Computed values

reaction Ru(C6H6)(chd)* → Ru(cyclo[CCHCHCHCHCH])(chd)* + H* on Ru(10-15) precovered with 5.9 O per nm², 1.69 nm² cell, chd: 1,3-cyclohexadiene
functional: optB88-vdW//rev-vdW-DF2
remark: the same calculation in rev-vdW-DF2 missed its lab check on clean surfaces' barriers; the layer rearranges into a higher form than its reference, and a lower one may exist; the search may have missed a lower arrangement of the layer
apparent activation energy relative to the gas-phase reactant: -2.62 eV
ΔEa,app (covered − clean), with gas-phase reference states: 0.89 eV

the reaction Ir(hfac)(CO)2* → Ir(CO)2* + hfac* on Ir(211) precovered with 7.7 CO per nm², 1.82 nm² cell, hfac: hexafluoroacetylacetonate
functional: RPBE//rev-vdW-DF2
remark: only an estimate, as no saddle converged
apparent activation energy relative to the gas-phase reactant: 3.36 eV
ΔEa,app (covered − clean), with gas-phase reference states: 4.93 eV

the reaction NH3* → NH2* + H* on Mo(110) precovered with 3.6 PF3 per nm², 1.12 nm² cell
functional: rev-vdW-DF2
remark: this method missed its lab check on clean surfaces' barriers; any barrier to entering the layer is left out
apparent activation energy relative to the gas-phase reactant: -0.60 eV

elementary step RhCl(PF3)2* → Rh(PF3)2* + Cl* on O-covered Rh(211) with 7.9 preadsorbed O atoms per nm², 1.78 nm² surface supercell
functional: optB88-vdW//rev-vdW-DF2
remark: the same calculation in rev-vdW-DF2 missed its lab check on clean surfaces' barriers; the barrier may be far too high, as the path may not begin at the reactant's lowest pose; the saddle has no imaginary mode on a rigid slab; the layer rearranges into a higher form than its reference, and a lower one may exist
apparent activation energy relative to the gas-phase reactant: -2.09 eV